{"compound": "Pt4Cu", "space_group": "I4/m", "system": "(100) surface, 9.1 Å film", "method": "MACE-MPA-0 (machine-learned potential)", "surface energy [J m⁻²]": 2.08}
{"compound": "Sc5AsSe5(100)", "space_group": "C2/m", "system": "11.4-Å-thick slab", "method": "LDA", "remark": "doubtful: it includes the strain energy of another functional's geometry", "surface energy [J m⁻²]": 1.54}
{"compound": "SnAu", "space_group": "Pm-3m", "system": "(110) surface, 12.3 Å film", "method": "r2SCAN", "surface energy [J m⁻²]": 0.39}
{"compound": "Co2SrPAs(100)", "space_group": "I4mm", "system": "7.6-Å-thick slab", "method": "LDA", "remark": "doubtful: it includes the strain energy of another functional's geometry", "surface energy [J m⁻²]": 1.33}
{"compound": "Sc7Y3(010)", "space_group": "C2/m", "system": "7.0-Å-thick slab", "method": "PET-MAD-S 1.6 (machine-learned potential)", "surface energy [J m⁻²]": 1.17}
{"compound": "PtIrLa3(001)", "space_group": "C2/m", "system": "9.4-Å-thick slab", "method": "r2SCAN", "surface energy [J m⁻²]": 0.54}
{"compound": "FrPbCO3F", "space_group": "P-6m2", "system": "(11-20) surface, 13.5 Å film", "method": "LDA", "remark": "doubtful: it includes the strain energy of another functional's geometry", "surface energy [J m⁻²]": 0.38}
{"compound": "cadmium diarsenide (CdAs2)", "space_group": "Pna21", "system": "(110) surface, 9.9-Å-thick slab", "method": "r2SCAN", "surface energy [J m⁻²]": 0.45}
{"compound": "NiPdCo4(110)", "space_group": "Amm2", "system": "6.4-Å-thick slab", "method": "PET-OMat-S (machine-learned potential)", "surface energy [J m⁻²]": 2.18}
{"compound": "CaKSbI6(11-20)", "space_group": "P312", "system": "3.9-Å-thick slab", "method": "HSE06", "surface energy [J m⁻²]": 0.14}
{"compound": "Mg2Pd2In3", "space_group": "C2/m", "system": "(100) surface, 4.6 Å film", "method": "HSE06", "remark": "doubtful: it includes the strain energy of another functional's geometry", "surface energy [J m⁻²]": 0.94}
{"compound": "HgMnRb2Cl6(10-10)", "space_group": "R-3", "system": "8.4-Å-thick slab", "method": "PBEsol", "remark": "not the ground state", "surface energy [J m⁻²]": 0.11}
{"compound": "SrSbAsO6", "space_group": "P312", "system": "(11-20) surface, 7.7 Å film", "method": "HSEsol", "remark": "doubtful: it includes the strain energy of another functional's geometry", "surface energy [J m⁻²]": 1.20}
{"compound": "Co3NiSiGe", "space_group": "Pmn21", "system": "(100) surface, 7.4 Å film", "method": "HSE06", "remark": "doubtful: it includes the strain energy of another functional's geometry", "surface energy [J m⁻²]": 1.41}
{"compound": "ZnRbP(11-20)", "space_group": "P-6m2", "system": "6.1-Å-thick slab", "method": "HISS+SOC", "remark": "doubtful: it includes the strain energy of another functional's geometry", "surface energy [J m⁻²]": 0.49}
{"compound": "Bi2ZnO4(010)", "space_group": "C2/m", "system": "3.4-Å-thick slab", "method": "r2SCAN", "surface energy [J m⁻²]": 0.47}
{"compound": "Sn4AgCo2(10-11)", "space_group": "R-3m", "system": "10.7-Å-thick slab", "method": "PBEsol", "surface energy [J m⁻²]": 1.05}
{"compound": "lanthanum titanium trioxide (LaTiO3)", "space_group": "C2/m", "system": "(001) surface, 17.5-Å-thick slab", "method": "HSE06", "remark": "doubtful: it includes the strain energy of another functional's geometry", "surface energy [J m⁻²]": 1.47}
{"compound": "Mo2RuCu", "space_group": "P4mm", "system": "(110) surface, 4.5 Å film", "method": "HSE06", "remark": "doubtful: it includes the strain energy of another functional's geometry", "surface energy [J m⁻²]": 2.01}
{"compound": "Mo2Nb6Ta(100)", "space_group": "C2/m", "system": "9.7-Å-thick slab", "method": "HSE06", "remark": "doubtful: it includes the strain energy of another functional's geometry", "surface energy [J m⁻²]": 2.99}
{"compound": "CrMo3C4(100)", "space_group": "Imm2", "system": "4.3-Å-thick slab", "method": "MACE-MPA-0 (machine-learned potential)", "surface energy [J m⁻²]": 2.91}
{"compound": "Ti2Mo2Rh", "space_group": "I4/mmm", "system": "(110) surface, 4.4 Å film", "method": "r2SCAN", "surface energy [J m⁻²]": 2.52}
{"compound": "Ag2Pt3(10-11)", "space_group": "R-3m", "system": "7.2-Å-thick slab", "method": "HSE06", "remark": "doubtful: it includes the strain energy of another functional's geometry", "surface energy [J m⁻²]": 1.59}
{"compound": "strontium tungstate (SrWO4)", "space_group": "Cmc21", "system": "(110) surface, 3.7-Å-thick slab", "method": "r2SCAN", "surface energy [J m⁻²]": 0.43}